Calculations on an O vacancy in amorphous In-Ga-Zn oxide (In:Ga:Zn = 4:1:1) (174-atom sample no. 2, Fermi level at the conduction band minimum, against ½O2) with HSE06 (remark: a learned potential made the glass; not checked against measurements; corrected for the glass's own relaxation) yield a formation energy at the most stable site (charge +2) of 1.77 eV.